Computed values

Q: What does r2SCAN meta-GGA give for Ti2W2CoAl7 in Imm2?
A: The volume is 14.7 Å³ per atom.

Q: What does BEEF-vdW give for Au₂NiSn in P4/nmm, no. 129?
A: The density of states within about 0.2 eV of the Fermi level is 0.576 states/eV per atom, the shear modulus (Hill average) is 8.19 GPa, the Young's modulus (Hill average) is 23.91 GPa, the elastic constant C11 is 126.3 GPa, the elastic constant C12 is 87.75 GPa and the elastic constant C13 is 90.81 GPa.